First-principles data

At the DFT (r2SCAN) level, a (010) film of MgIn2 (about 9 Å thick ({001} on the underlying tetragonal axes)) shows a work function of 4.03 eV.
At the DFT (PBEsol) level, a neutral vacancy on the oxygen sublattice (VO) (site 3 of 6) in cadmium manganese titanium oxide CdMnTi2O6 [Pc] (40-atom simulation cell) (remark: not the ground state) shows an average outward displacement of the defect's nearest neighbors of -0.033 Å and a maximum host-atom displacement Δr_max of 0.523 Å.
According to SevenNet-l3i5 (machine-learned potential), the (010) surface of Ge2SiN4 [P21/m] (7.6 Å film) has a specific surface energy of 2.17 J m⁻².
At the MACE-MPA-0 (machine-learned potential) level, a (10-10)-oriented surface of Pt-Au compound PtAu [R-3m] (4.9 Å thick film) shows a specific surface energy of 1.17 J m⁻².
According to PBE+D3(BJ), an ultrathin sheet of 3R-MoS2 (1 layer thick) has a cleaving energy of 0.53 J m⁻².
According to PBEsol0, a sheet of BiSc3Se2S4 (remark: doubtful) has an IP of 7.63 eV.
At the DFT (r2SCAN) level, the (110) surface of Ni2Si [Fm-3m] (16.9 Å film) (remark: doubtful: it includes the strain energy of another functional's geometry) shows a specific surface energy of 1.72 J m⁻².
At the DFT (PBEsol) level, Na2Se2S [Cmc21] (remark: doubtful) shows a conduction-band effective mass of 0.35 m_0.
At the DFT-LDA level, an ultrathin sheet of zinc iodide ZnI2 [P42/nmc] (3 layers thick) shows a cleaving energy of 0.15 J m⁻².
According to DFT-LDA, a (10-10)-oriented surface of copper indium aluminum oxide Cu2InAlO4 [P-3m1] (13.3 Å thick film) has an electron affinity of 4.96 eV.
At the MACE-MPA-0+D3(BJ) (machine-learned potential) level, HgZn5S3Se3 [P3m1] shows a Hill-averaged shear modulus GH of 24.80 GPa, a Hill-averaged Young's modulus of 66.13 GPa, an elastic constant C11 of 105.3 GPa, an elastic constant C12 of 47.29 GPa, an elastic constant C13 of 42.04 GPa and an elastic constant C33 of 121.9 GPa.
At the HSEsol level, a neutral vacancy on the tellurium sublattice (VTe) in a sheet of Bi2Te2S (35-atom simulation cell) shows an electron affinity of 4.44 eV.
At the revTPSS level, the hafnium tungsten oxide HfW3O8 [P1] (remark: doubtful: it includes the strain energy of another functional's geometry) shows an enthalpy of mixing ΔH_mix from the P21/c end members HfO2 and WO2 of 77.29 meV atom⁻¹.
At the DFT-LDA level, a film with its surfaces parallel to the (100) planes of ordered W0.5Mo0.5Si2 (approximately 8 Å in thickness, {001}-oriented with respect to the parent tetragonal axes) shows a work function of 4.62 eV.
At the HSE06@PBE level, Se [C2] shows a calculated band gap of 1.01 eV. When Se (P3121) is measured, the band gap is 1.89 eV (300 K).
At the DFT (PBEsol) level, a fluorine atom occupying an oxygen lattice site (FO) (site 7 of 8) in ordered Mg0.125Zn0.875O [P3m1] (1 of 24 replaced) shows a unit-cell parameter a of 3.249 Å, a lattice constant c of 20.91 Å, an average distance from the dopant site to its 4 nearest neighbors of 2.172 Å and a relative change in mean atomic volume of 1.325 %.